DFT results

## ScBiO4 (Cmmm, orthorhombic)
mBJ results
m_e*: 0.34 m_0

## HfZrGe2O8 (I-4m2)
r2SCAN+D3(BJ) results
m_e*: 0.53 m_0

## RbZnAs (P-6m2, hexagonal)
DFT-PBEsol results
remark: doubtful: the gap is so narrow that the bands may be inverted
m_e*: 0.04 m_0

## Rb2TeBr4 (I4/mmm)
r2SCAN+SOC results
m_e*: 0.72 m_0

## Cs2Pb2I4ClBr (Amm2, orthorhombic)
BEEF-vdW results
m_e*: 0.24 m_0

## SrAcAlO4 (I4mm, tetragonal)
AM05 results
m_e*: 0.54 m_0

## SrCaAg2P2 (P-3m1, trigonal)
TM results
remark: doubtful: the gap is so narrow that the bands may be inverted
m_e*: 0.38 m_0

## RbNaLi2Se2 (P4mm)
DFT (r2SCAN) results
m_e*: 0.31 m_0

## RbNbS2 (P-6m2)
MGGAC results
remark: doubtful
m_e*: 0.47 m_0

## SnBiO2Cl (I4mm, tetragonal)
r2SCAN+rVV10 results
m_e*: 0.30 m_0

## CdMg2Zn2Se5 (R3m, rhombohedral)
TASK results
m_e*: 0.20 m_0

## K2La2SSe3 (P3m1, trigonal)
DFT-PBEsol results
m_e*: 0.67 m_0

## Sc3AuO6 (P-1, triclinic)
DFT-PBEsol results
m_e*: 1.71 m_0

## MgAl2B2O7 (R32)
DFT-PBEsol results
m_e*: 0.52 m_0

## ZnAgGaSe2S (P1, triclinic)
DFT (r2SCAN) results
m_e*: 0.13 m_0

## Sn2Cd3SSe4 (Imm2, orthorhombic)
DFT-PBEsol results
m_e*: 0.33 m_0